With r2SCAN ΔSCF, we obtain for a Zn atom (neighbours O at 1.93, 2.01, 2.09 and 2.17 Å; nearest metal Zn at 2.92 Å; 2.03 Å from the defect) at an O vacancy (charge +2; the missing O was bonded to 1 In, 1 Ga and 2 Zn; nearest metals Zn at 2.0 Å, Zn at 2.3 Å, In at 2.6 Å, Ga at 2.9 Å and Ga at 3.2 Å) in amorphous phase of In-Ga-Zn-O with 5:1:3 cation stoichiometry (remark: not checked against measurements; a learned potential made the glass; includes a lasting rearrangement of the glass; without the cell's charged background, about 0.2 eV higher per unit of positive charge) a Zn 2p core-level shift (CLS) from the mean Zn binding energy in the pristine film of 0.48 eV.

With HSE06 on r2SCAN geometries, we obtain for an In atom (bonded to 6 O; 2.71 Å from the defect) at interstitial H (charge +1; as a hydroxyl; nearest metals In at 2.4 Å, In at 2.6 Å, In at 2.7 Å, In at 2.7 Å and Ga at 2.9 Å) in amorphous In-Ga oxide (In:Ga = 2:1) (remark: such values missed their lab check, which had only other elements; a learned potential made the glass) a C_Q(¹¹⁵In) of -270 MHz.

With r2SCAN+rVV10, we obtain for AlMe3 adsorbed on bare rutile TiO2(110) (non-dissociative adsorption, θ = 0.87 nm⁻²) (remark: not checked against measurements; partly dissociated, with a bond stretched by over 18%; depends on the slab's thickness; at best metastable, as a reacted form is lower in r2SCAN+rVV10) an adsorption energy referenced to half a gas-phase Al2Me6 dimer of -1.00 eV.

With RPBE at r2SCAN's lattice, we obtain for a nearest-neighbor F_i–B_C pair in 4H-SiC (P6_3mc) (4H polytype, charge 0, Cs symmetry, local vibrational mode: the 2nd highest of 2, in a phonon gap) (remark: its lab check passed, but had no case like this) a vibrational frequency in the harmonic approximation of 659 cm-1.

Calculations on the aqueous cleavage of the Si-O bond of Si(OH)2-O in the ring Si(OH)2O(SiH2O)3 (a cluster model of SiO2) by acid hydrolysis with H3O⁺ (3 additional explicit water molecules, 1 M etchant, associative mechanism) with PBE0-D3(BJ)/SMD//B3LYP-D4 (remark: this method missed its lab check; probably too high, as the hydronium must stay beside the bond) yield a Δ‡G at 25 °C (greatest increase from the reactants or any preceding local minimum) of 89.5 kJ mol⁻¹ and a log10 of the Eyring rate constant per bond (s⁻¹) at 25 °C and 1 M etchant of -2.9.

Calculations on a nearest-neighbor V_O–Ge_Al pair in α-Al2O3 (charge -2, spin 1/2, about C1 symmetry, nucleus: Al with 5 O at 1.87 to 2.05 Å, 2.34 Å from the atom with the most spin) with PBEsol on HSE06 geometries yield a ²⁷Al nuclear quadrupole coupling constant (NQCC) of -15.2 MHz and an integrated spin magnetization in the atom's Voronoi volume of 0.044 electrons.

Calculations on tetragonal (P42/nmc) HfO2 with Sc on 12.5% of the cation sites and compensating vacancies on 3.12% of the O sites (stress-free, one quasi-random Hf28Sc4O62 cell) with r2SCAN (remark: not checked against measurements; the tetragonal cell is distorted, and is tetragonal only on average) yield a shortest axis of the pseudocubic unit cell of 5.074 Å, a bpc (apc ≤ bpc ≤ cpc) of 5.074 Å and a longest pseudocubic lattice parameter of 5.151 Å.

Calculations on the third transition state in the aqueous cleavage of the Si-O bond of Si(OSiH3)(OH)F-OSiH3 (a cluster model of SiO2) by water (3 further explicit waters, in pure water, associative path; at this point: Si-O breaks) with ωB97M-V/SMD//B3LYP-D4 yield a Wiberg bond order (WBO) of the silicon–oxygen bond to the leaving group of 0.20, an intrinsic atomic orbital (IAO) charge on the Si center of 1.95 e and an IAO charge on the leaving O of -0.86 e.

With PBEsol, we obtain for Cs5Hg19 (I4/m) (r2SCAN structure) a resistivity–mean free path product for transport along a, constant-λ approximation of 37.5 ×10⁻¹⁶ Ω m², a ρλ along the c axis at constant λ of 72.1 ×10⁻¹⁶ Ω m² and a resistivity scaling figure of merit ρλ (constant-λ approximation, from orientation-averaged σ) of 44.6 ×10⁻¹⁶ Ω m².

With r2SCAN, we obtain for a Ga atom (bonded to 5 O; to 6 O without the defect; 2.73 Å from the defect) at interstitial H (charge +1; as a hydroxyl; nearest metals Zn at 2.5 Å, Ga at 2.7 Å, In at 2.8 Å, Zn at 2.9 Å and Zn at 3.0 Å) in a-InGaZnO4 (low density, 5.53 g/cc) (remark: such values missed their lab check; a learned potential made the glass) a ⁷¹Ga quadrupole coupling constant (C_Q) of -33.7 MHz and an electric field gradient asymmetry parameter of 0.07.

With transition-state theory on CCSD(T)//PBE0-D3(BJ), we obtain for the gas-phase reaction SiHMe3 + H2O → SiMe3(OH) + H2 (remark: not checked against measurements; the barrier from the reactants' complex may be much higher) a base-10 logarithm of the per-molecule reaction rate in s⁻¹ at 200 °C and p(co-reactant) = 100 Pa of -15.4, a base-10 logarithm of the per-molecule reaction rate in s⁻¹ at 300 °C and p(co-reactant) = 100 Pa of -12.2 and a base-10 logarithm of the per-molecule reaction rate in s⁻¹ at 400 °C and p(co-reactant) = 100 Pa of -10.0.

Calculations on the Co_Ti defect in tetragonal perovskite BaTiO3 with r2SCAN (remark: the perfect host is probably unstable at 0 K; this charge state isn't settled) yield a Bader charge of the Co atom in charge state +1 of 1.73 e and a Bader charge of the Co atom in charge state 0 of 1.77 e.

With r2SCAN+rVV10, we obtain for a free-standing (001) film of 2 cation layers cut from monoclinic (P21/c) Hf0.5Zr0.5O2 (Hf and Zr in alternate planes, in-plane lattice relaxed, with areas as cut, bare) (remark: not checked against measurements) an E(parent bulk) − E(monoclinic P21/c bulk) of 0.4 meV per cation.

Calculations on interstitial B at the metastable form of the coincidence interface of Si-terminated NiSi2(111) with O-terminated α-quartz SiO2(0001) (most stable site, one solute atom per 0.88 nm², matched at 7:4 surface cells, rotated by 19.1°, SiO2 strained by 2.4% and 2.4%) with r2SCAN (remark: an idealized interface, with no sites tried inside the SiO2; the partner has distorted; the clean interface may be only metastable) yield a shortest B-O distance from the solute of 1.32 Å, a Bader charge of the B solute of 0.95 e and a V_Vor(B solute) of 13.3 Å^3.

With ωB97M-V//r2SCAN+rVV10, we obtain for the reaction Al* + 3 F* + 3 CH4(g) → Al vacancy + Al(CH3)3(g) + 3 HF(g) at a top Al atom (originally bonded to 4 F and 2 O) on amorphous AlOF model (on a reconstructed surface, cell area 1.39 nm²) (remark: r2SCAN+rVV10 missed its lab check on which materials etch; one site of one small amorphous model) an overall reaction energy per atom removed of 11.18 eV.

Calculations on the Ta_Ga defect in monoclinic Ga2O3 (charge +2, on the Ga site with 6 O at 1.94 to 2.07 Å, atom: O with 2 Ga at 1.90 to 2.07 Å and 1 Ta at 1.92 Å, 1.9 Å from the defect) with r2SCAN ΔSCF (remark: such values missed their lab check) yield an O 1s XPS chemical shift vs. the equivalent site in the defect-free crystal of 1.51 eV, an O 1s core-level binding energy shift relative to the average over O sites in the perfect crystal of 1.29 eV, an O 1s initial-state CLS vs. the equivalent site in defect-free bulk of 1.71 eV and a final-state relaxation contribution to the O 1s BE shift from the perfect-lattice value at the same site of -0.20 eV.

With LDA on PBEsol geometries, we obtain for randomly distributed substitutional Si on Ta sites in Ta (Im-3m) (3.0 for every 100 atomic sites of the perfect crystal) a Fermi-level DOS per atom of 1.2 states/(eV atom).

Calculations on the N + Lu system (two neutral atoms in free space) (energetically lowest electronic state obtained) with scalar-relativistic r2SCAN yield an E(next) − E(lowest) for the electron configurations found at R = 1.3 Å of 0.01 eV, an E(next) − E(lowest) for the electron configurations found at R = 1.4 Å of 0.03 eV, an E(next) − E(lowest) for the electron configurations found at R = 1.5 Å of 0.01 eV and an E(next) − E(lowest) for the electron configurations found at R = 1.6 Å of 0.04 eV.

With PBEsol ΔSCF on r2SCAN+rVV10 geometries, we obtain for a surface Co atom (bonded to 7 Si, and to S of the adsorbate; 0.5 Å below the adsorbate-free surface's top heavy atom) beside intact adsorbed thiophene on clean CoSi2(111) surface with Si–Co–Si trilayer termination (adsorbed at a surface density of 0.91 × 10¹⁴ per cm²) (remark: its lab check passed, but had no case like this; its calibration, in a metal, may not carry over) a Co 2p3/2 core-level binding energy relative to EF (calibrated against one experimental peak) of 778.54 eV.

Calculations on gaseous Ni(CO)(PF3)⁻ (doublet, anion of: carbonyl(trifluorophosphine)nickel) with ωB97X-D3(BJ) yield an interatomic distance d(Ni-C) of 1.771 Å, an interatomic distance d(Ni-P) of 2.009 Å and a ∠C–Ni–P of 164 degrees.

With detailed balance with unit sticking on optB88-vdW//rev-vdW-DF2, we obtain for the CH2NH/Mo(111) adsorption system (remark: the same calculation in rev-vdW-DF2 missed its lab check on binding energies) a common logarithm of the desorption rate coefficient k_des in s⁻¹ at 200 °C of -6.9, a common logarithm of the desorption rate coefficient k_des in s⁻¹ at 300 °C of -2.7 and a common logarithm of the desorption rate coefficient k_des in s⁻¹ at 400 °C of 0.2.

With r2SCAN, we obtain for Cr_Ga at the As core of the 90° Shockley partial dislocation in As1 Ga1 (F-43m) (Burgers vector 1/6⟨112⟩, line along ⟨110⟩, glide plane (111), core structure: glide set, with the double-period reconstruction, one defect per 16.0 Å of line) a distance between chromium and its closest atom in the bulk, charge -1 of 2.46 Å, a Löwdin partial charge of Cr in the bulk for the -1 charge state of 0.86 e and a Hirshfeld moment on the Cr atom in the bulk crystal (q = -1) of 3.57 μB.

Calculations on a single Cu adatom on the Ru_0.75Mn_0.25 top layer of Ru(0001) with PBEsol (remark: not checked against measurements; the added element's arrangement is assumed) yield a hopping barrier along the easiest diffusion direction of 0.182 eV.

With RPBE, we obtain for diffusion of Mn along the Σ9 (221)[1-10] symmetric tilt grain boundary of fcc Cu (remark: the same calculation in r2SCAN missed its lab check) a solute segregation energy from the preferred site in bulk copper (negative for binding) of -0.04 eV.

Calculations on O-substituted InAs (F-43m, As-site dopant fraction 6.25%, dopant concentration 1.1×10²¹ cm⁻³) (ordered neutral dopants, r2SCAN+rVV10 lattice parameters of the pristine host, spin-orbit coupling neglected) with LAK on r2SCAN geometries (remark: not checked against measurements; its carriers are neither clearly free nor bound; the conduction band edge is ill-defined) yield a doping-induced shift of the lowest level of the split conduction band edge of -0.877 eV, an unfolding weight of the lowest-energy CBM sublevel of 67 %, a doping-induced energy shift of the second level from the bottom of the split CB edge manifold of 1.287 eV and a spectral weight (split conduction band edge, 2nd-lowest level) of 26 %.

With optB88-vdW//r2SCAN+rVV10, we obtain for the reaction O-H* + Ru(tmm)(CO)3 → O-Ru(CO)3(tmm·H)* (Ru(tmm)(CO)3 = tricarbonyl(trimethylenemethane)ruthenium) at a full inhibitor layer of (dimethylamino)trimethylsilane (bound by SiMe3(NMe2) + H* → SiC3H9* + C2H7N; 2.5 per nm²) on a-HfO2 with a surface OH coverage of 6.7 per nm² (1.19 nm² supercell) (remark: not checked against measurements; from a constrained structure, not a true saddle; one patch of a glass that a learned potential made) an apparent barrier (transition state vs. separated reactants) of 1.32 eV, a reaction barrier from the adsorbed state of 2.21 eV and a transition-state destabilization by the inhibitor (positive if raised), inhibited minus uninhibited surface at their respective best sites of 1.06 eV.

Calculations on Ba2 Nb5 O9 (P4/mmm) (r2SCAN-optimized geometry) with HSE06 yield an average Fermi velocity of 6.93 ×10⁵ m/s.

With HSE06, we obtain for an interstitial O2 molecule in amorphous In-Ga oxide (In:Ga = 1:2) (at a site beside a void where it rests at charge 0 as a triplet O2 molecule, with O bonded to no metal, and O bonded to no metal) (remark: a learned potential made the glass; not checked against measurements, and a related check on crystals missed; one site in one model) a correlation energy U of 0.33 eV.

Calculations on ZrO2:Ce (Pca2₁, Ce on 3.12% of cation sites) (fully relaxed, single Zr31CeO64 SQS) with HSE06 (remark: not checked against measurements) yield a tr(ε∞)/3 of 4.72.

With r2SCAN+rVV10, we obtain for the reaction O-H* + Ru(EtCp)2 → O-Ru(EtCp)* + EtCpH (Ru(EtCp)2 = bis(ethylcyclopentadienyl)ruthenium) at a full inhibitor layer of acetic acid (bound by AcOH + OH* → C2H3O2* + H2O; 3.4 per nm²) on OH-terminated a-WO3 (4.1 OH/nm²) as a model for tungsten native oxide (1.46 nm² supercell) (remark: not checked against measurements; from a constrained structure, not a true saddle; one patch of a glass that a learned potential made) an apparent barrier (transition state vs. separated reactants) of 2.08 eV, a reaction barrier from the adsorbed state of 2.98 eV and a transition-state destabilization by the inhibitor (positive if raised), inhibited minus uninhibited surface at their respective best sites of 2.20 eV.

Calculations on the gas-phase ion-pair formation e⁻ + Cu(NHMe) → Cu⁻ + NHMe⁺ (rearranged) + e⁻ with CCSD(T)//ωB97X-D3(BJ) (remark: not checked against measurements) yield a minimum energy thermochemically required for the reaction at 0 K of 7.04 eV.

With PBEsol on HSE06 geometries, we obtain for the model's 2 Si atoms bonded to three Si and one O in the Si in a stack of Hf0.5Zr0.5O2/SiO2 on Si(001) (remark: atoms' shifts narrowly missed their lab check; one small model of the interface; the frozen core made Si's shifts 12% too large in test molecules) a mean initial-state Si 2p binding energy shift relative to the average in the Si interior of 0.63 eV, a lowest value of the initial-state Si 2p core-level shift (CLS) with the mean line inside the Si taken as zero of 0.54 eV and an upper end of the range of initial-state Si 2p BE shifts from the mean line inside the Si of 0.73 eV.